Computed values

PBE0-D3(BJ)//ωB97X-D3(BJ) run on dissociative (e,2e) ionization of gas-phase TaF3(NH2) to NH2⁺ and neutral TaF3 (remark: not checked against measurements) finished: thermodynamic threshold energy at 0 K = 14.89 eV
ωB97M-V/SMD//B3LYP-D4 run on SiH(OSiH3)2–OSiH3 + HF/H3O⁺ reaction in water (Si–O cleavage, cluster model of hydrogen silsesquioxane), 3 extra explicit H2O, [preassociated etchant] = 1 M, associative alternative to the lowest-energy path found (remark: this method missed its lab check) finished: effective activation Gibbs energy at 25 °C (maximum rise above the lowest preceding minimum, reactants included) = 75.5 kJ/mol
RPBE ΔSCF on r2SCAN+rVV10 geometries run on Ir(111) with one fcc-bound O atom per four top-layer Ir atoms (2×2 periodicity), C atom (in CH3Cl2Si; bonded to 3 H and Si) of reacted SiMeCl3 (split into CH3Cl2Si (on Ir and O) and Cl (on Ir)), coverage 0.98 × 10¹⁴ cm⁻² (remark: its lab check passed, but had no case like this; other products may be lower) finished: BE(C 1s) relative to the Fermi edge with single-line experimental calibration = 283.86 eV
r2SCAN + spin-orbit coupling + Boltzmann transport with a constant relaxation time run on Rh5Ga2As (Pbam), r2SCAN structure, axes c < a < b (remark: the same calculation in r2SCAN missed its lab check on Hall coefficients for a constant mean free path) finished: weak-field ordinary Hall coefficient at 295 K with the magnetic field along the a axis = 0.910 ×10⁻¹⁰ m³/C, low-field ordinary Hall constant at 295 K for a field applied along the b direction (positive if hole-like) = 2.11 ×10⁻¹⁰ m³/C, 295 K low-field ordinary Hall coefficient (B along c, electrons negative, holes positive) = 1.51 ×10⁻¹⁰ m³/C, orientation-averaged normal Hall coefficient at 295 K (low field, negative for n-type conduction) = 1.51 ×10⁻¹⁰ m³/C
r2SCAN+rVV10 run on monoclinic HfO2, space group P21/c, doped with cadmium (6.25% of cation sites) and containing 3.12% compensating oxygen vacancies, zero pressure, one Hf30Cd2O62 SQS finished: direction-averaged clamped-strain static permittivity = 17.0, lowest eigenvalue of the clamped static dielectric tensor = 14.6, intermediate principal component of the static permittivity tensor (clamped) = 17.7, largest eigenvalue of the static dielectric tensor at fixed strain = 18.7
harmonic transition-state theory on r2SCAN+rVV10//rev-vdW-DF2 run on MoCl5(ads) → MoCl4(ads) + Cl(ads) on the Mo(110) surface (remark: the same calculation in rev-vdW-DF2 missed its lab check on barriers; the path may rise further; it probably has a faster way to split; only an estimate, as no saddle converged; further bonds break past the saddle) finished: lg(k_fwd/s⁻¹) at 200 °C = 11.2, lg(k_fwd/s⁻¹) at 300 °C = 11.4, lg(k_fwd/s⁻¹) at 400 °C = 11.5, log₁₀(k_−1/s⁻¹), reverse step, per site with θ = 1 for each reacting adsorbate, T = 300 °C = -0.1, log10 of the reactive sticking coefficient at 300 °C = 0.0
RPBE ΔSCF on r2SCAN+rVV10 geometries run on bare NiAl(110), surface Al atom (bonded to 6 Ni and 2 Al, and to N of the adsorbate; 0.2 Å above the adsorbate-free surface's top heavy atom) beside intact adsorbed HNMe2, coverage 1.08 per nm² (remark: its lab check passed, but had no case like this; its calibration, in a metal, may not carry over) finished: BE(Al 2p3/2) relative to the Fermi edge with single-line experimental calibration = 72.78 eV
HSE06-D3(BJ)//r2SCAN+rVV10 run on dimerized Si(100)-(2×1), θ(H) = 1 ML, one H on every dimer atom, reaction Si-H* + SiH2(NEt2)2 → Si-SiH2(NEt2)* + HNEt2 (ligand exchange on a hydrogen-ended surface), surface supercell of 1.18 nm² (remark: not checked against measurements) finished: binding energy before reaction (negative if bound) = -0.79 eV, E_rxn (separated products vs. separated reactants) = -0.12 eV, E(separated products, best site found) − E(separated reactants) = -0.16 eV
transition-state theory on ωB97M-V//r2SCAN+rVV10 run on amorphous SiO2 film surface with an areal OH density of 4.1/nm², reaction O-H* + InMe3 → O-InMe2* + CH4 (InMe3 = trimethylindium), A = 1.45 nm², P = 10 Pa (remark: r2SCAN+rVV10 missed its lab check on sticking probabilities; one patch of a glass that a learned potential made; the slab has a lower form) finished: log10(r_net / s⁻¹) per site at 150 °C, competing reactions neglected = 3.8, log10(r_net / s⁻¹) per site at 250 °C, competing reactions neglected = 2.9, log10(r_net / s⁻¹) per site at 350 °C, competing reactions neglected = 2.3, log10(r_net / s⁻¹) per site at 450 °C, competing reactions neglected = 1.9
CCSD(T)//PBE0-D3(BJ) run on gas-phase reaction Pd(dmae)2 → Pd(dmae) + dmae, dmae: 2-dimethylaminoethoxo (remark: not checked against measurements) finished: BDE_298 = 443.7 kJ/mol
r2SCAN run on N on O's site in amorphous In-Ga-Zn oxide (In:Ga:Zn = 10:1:1), charge -1, as a nitride ion, with N bonded to In at 2.08 Å, In at 2.14 Å, In at 2.18 Å, In at 2.26 Å (remark: a learned potential made the glass) finished: highest harmonic wavenumber of the defect with the host atoms frozen = 624 cm-1, q_Bader of that N = -1.46 e
rev-vdW-DF2 on r2SCAN+rVV10 geometries run on organosilicate glass (SiCOH) with CH3/Si = 1/3 (Si30C10O55H30 model), one HF molecule, min.-energy site, 1 cell, d(center–nearest atom) = 2.62 Å in pristine glass, min. contact d(H···O) = 1.67 Å (remark: not checked against measurements; the glass is a bond-switching model) finished: solution energy E_sol (gas-phase reference, negative = bound) = -0.50 eV
HSE06-D3(BJ)//r2SCAN+rVV10 run on amorphous TiO2 with 4.1 OH per nm², Mo(CO)6 adsorbed, 1.46 nm² cell (remark: not checked against measurements; one patch of a glass that a learned potential made) finished: energy change on adsorption of the intact molecule (negative if bound) = -0.93 eV
r2SCAN+rVV10 run on O in place of N at the 180° domain wall on (11-20) in wurtzite AlN, the armchair inversion boundary, charge +1, one defect per 107 Å² of wall (remark: not checked against measurements; uncorrected for its images' field, which can attract the wall) finished: energy of attraction between the defect and the domain wall (negative if they repel) = 0.109 eV, absolute energy difference between the two domains = 0.000 eV
scalar-relativistic Hartree-Fock run on isolated neutral He–Bi atom pair, pair energy minus the sum of the isolated-atom energies, lowest state found (remark: not checked against measurements; lacks spin-orbit coupling, which matters here) finished: pair interaction energy at an interatomic distance of 2 Å = 1.797 eV, pair interaction energy at an interatomic distance of 2.2 Å = 1.061 eV, pair interaction energy at an interatomic distance of 2.4 Å = 0.626 eV, pair interaction energy at an interatomic distance of 2.6 Å = 0.369 eV, pair interaction energy at an interatomic distance of 2.8 Å = 0.216 eV, pair interaction energy at an interatomic distance of 3 Å = 0.127 eV
r2SCAN on r2SCAN+rVV10 geometries run on bare cubic TaN(100), distorted, C atom (bonded to O and 2 C) of intact adsorbed hexafluoroacetylacetone (enol), coverage 0.65 per nm² (remark: the thin slab distorts; the surface is metastable, as it has a lower form) finished: ground-state q_Bader(C) = 0.54 e, final-state Bader charge of C, including the core-hole charge = -0.54 e, adsorbate Bader electron gain in the core-hole state (overstates charge transfer) = 0.84
HSE06 on r2SCAN geometries run on amorphous InGaZnO_x (In/Ga/Zn molar ratio 4/1/1), O atom (bonded to 3 In and 1 Zn; 2.99 Å from the defect) at interstitial H (charge -1; as H on metal; nearest metals In at 1.9 Å, In at 2.1 Å, In at 2.9 Å, In at 3.0 Å and Zn at 3.4 Å) (remark: such values missed their lab check; a learned potential made the glass; usually not the lowest form at this charge) finished: C_Q(¹⁷O) = 2.67 MHz
B2GP-PLYP-D3(BJ)//ωB97X-D3(BJ) run on gas-phase dissociative electron attachment e⁻ + Rh(CO)(CNMe) → Rh(CO)⁻ + CNMe, CNMe: methyl isocyanide (remark: not checked against measurements) finished: thermodynamic threshold energy at 0 K = 0.34 eV
RPA@PBEsol//r2SCAN+rVV10 run on PH3 on am-Al2O3 with a surface OH concentration of 7.2×10¹⁴ cm⁻², coverage 0.90 × 10¹⁴ cm⁻², molecular state (remark: not checked against measurements; one small patch, and a learned potential made the glass; the surface is metastable, as it has a lower form) finished: E_ad (negative values indicate attraction to the surface) = -0.35 eV
r2SCAN run on amorphous InGaZnO4 cooled from the melt at 3 K/ps, Zn atom (bonded to 5 O at 1.96 to 2.40 Å), defect-free, melt-quenched sample 2 (remark: such values missed their lab check; a learned potential made the glass) finished: ⁶⁷Zn quadrupolar coupling constant C_Q = -27.1 MHz, EFG tensor asymmetry = 0.58
HSE06 on r2SCAN geometries run on amorphous InGaZnO_x (In/Ga/Zn molar ratio 3/1/1), O atom (bonded to 3 In at 2.05 to 2.11 Å), defect-free, melt-quenched sample 1 (remark: such values missed their lab check; a learned potential made the glass) finished: C_Q(¹⁷O) = 6.39 MHz
r2SCAN with semicore states run on amorphous InGaZnO_x (In/Ga/Zn molar ratio 1/4/1), O atom (bonded to 1 In and 2 Ga at 1.85 to 2.03 Å), defect-free, melt-quenched sample 1 (remark: such values missed their lab check; a learned potential made the glass) finished: C_Q(¹⁷O) = 5.34 MHz
r2SCAN-D4/SMD//B3LYP-D4 run on the aqueous reaction HCl + Zn(OH)(OGa(OH)2(H2O))(H2O)2 → GaCl(OH)2(H2O) + Zn(OH)2(H2O)2, undissociated molecules at 1 mol/L in pure water, no explicit solvent (remark: checked against only a few measurements) finished: reaction free energy at 25 °C = 6.6 kJ/mol
PBEsol + Boltzmann transport run on ScSi (CrB-type) (010) plane, Sc-terminated, no roughness or adsorbates, terminated with the top layer 0.58 Å above the next ((Si)) layer, (1×1) surface cell (remark: the same calculation in r2SCAN missed its lab check on pure metals) finished: diffuse scattering fraction 1 - p (0 for specular scattering) = 0.038, Δρ·d per surface, thick-film limit, averaged over current directions = 1.28 μΩ cm nm, dρ/d(1/t) per surface in the thick-film limit, J ∥ [001] = 1.35 μΩ cm nm, dρ/d(1/t) per surface in the thick-film limit, J ∥ [100] = 1.20 μΩ cm nm, diffuse scattering fraction 1 - p before relaxation (0 for specular scattering) = 0.034, fully diffuse value of one surface's contribution to (ρ − ρ_0)d in a thick film = 33.87 μΩ cm nm